Computed values

DFT-HSE06 run on trigonal Cl6 Cr1 Ni1 (P-31m) finished: largest unsigned sphere-projected magnetic moment among chromium sites = 2.81 μB, largest unsigned sphere-projected magnetic moment among nickel sites = 1.26 μB
r2SCAN + SOC run on Fr2TcBr6 (Fm-3m) finished: orbital magnetic moment of technetium with spins along c = 0.034 μB, orbital magnetic moment of bromine with spins along c = 0.003 μB, μ_orb of Tc (spins ∥ a) = 0.034 μB, μ_orb of Br (spins ∥ a) = 0.003 μB
r2SCAN+rVV10 and r2SCAN run on orthorhombic Al1 Ga1 P2 S8 (P222) finished: polaron mass for holes = 2.6 mₑ
DFT-HSE06 run on trigonal Ac3 Ga5 In1 O14 (P321) finished: computed VBM–CBM gap = 0.18 eV
r2SCAN+rVV10 with HSE06 band edges run on VO(PO4) (P4/n), N on O's site, site 2c at 0.25 0.25 0.75 finished: trap level Et − Ev (0/-) = 1.22 eV, trap depth Ec − Et (0/-) = 1.88 eV
r2SCAN with HSE06 band edges run on rutile SnO2 (P42/mnm), substitutional Nb impurity at the Sn site (remark: further charges may be stable) finished: trap depth Ec − Et (+/0) = 0.04 eV
r2SCAN+rVV10 with HSE06 band edges run on P-3m1 BaMg2Bi2(10-11) on P-3m1 SrMg2Sb2(10-11) (remark: this method missed its lab check) finished: valence-band edge of the film above that of the substrate = 0.85 eV
r2SCAN+rVV10 with HSE06 band edges run on Fm-3m PbTe(100)/C2/m Al2O3(100) heterojunction (remark: this method missed its lab check) finished: conduction-band edge of the film above that of the substrate = -3.15 eV
DFT-r2SCAN run on Hf2AuAl2 (C2/m), 197Au Mössbauer spectrum finished: Au quadrupole splitting = 1.85 mm/s, EFG Vzz (Au) = 17.4 ×10²¹ V/m², ηQ(Au) = 0.18
r2SCAN shifted to the HSE06 gap run on K6PaO6 (R-3) finished: direct absorption coefficient at 589 nm = 13 per μm
r2SCAN with HSE06 band edges run on monoclinic Hf1 O7 Si2 Sn1 (C2), Si-on-Hf antisite, in the growth that favours it most finished: defect formation energy E^f for a mid-gap Fermi level = 2.53 eV
r2SCAN+U run on triclinic As1 Cu2 Fe1 O6 (P1) finished: Cu RMS displacement per axis at 298 K = 0.071 Å, Fe RMS displacement per axis at 298 K = 0.069 Å, As RMS displacement per axis at 298 K = 0.058 Å, O RMS displacement per axis at 298 K = 0.074 Å
r2SCAN + SOC run on VFeZn2 (I4/mmm) finished: magnetocrystalline anisotropy K = 0.21 MJ/m³, magnetocrystalline anisotropy (MCA) = 0.035 meV per magnetic atom, magnetocrystalline anisotropy field μ₀H_A = 2.6 T, hardness parameter κ = 2.50, upper bound on (BH)_max = 9 kJ/m³
DFT-r2SCAN run on rhombohedral Au1 C1 Hf1 Zr1 (R3m), 197Au Mössbauer spectrum finished: Au quadrupole splitting = -3.51 mm/s, EFG Vzz (Au) = -33.1 ×10²¹ V/m², ηQ(Au) = 0.00
r2SCAN + SOC run on tetragonal As1 Ba1 F1 Mn1 (P4/nmm) finished: orbital magnetic moment of manganese with spins along c = 0.017 μB, μ_orb of Mn (spins ∥ a) = 0.013 μB
r2SCAN+rVV10 run on monoclinic As3 P1 Sn2 Zn2 (C2) finished: rms displacement of Zn along the a axis at 298 K = 0.108 Å, RMS atomic displacement (Zn, b axis, 298 K) = 0.108 Å, r.m.s. amplitude of thermal vibration of Zn along the c-axis at T = 298 K = 0.109 Å, rms displacement of Sn along the a axis at 298 K = 0.092 Å, RMS atomic displacement (Sn, b axis, 298 K) = 0.094 Å, r.m.s. amplitude of thermal vibration of Sn along the c-axis at T = 298 K = 0.095 Å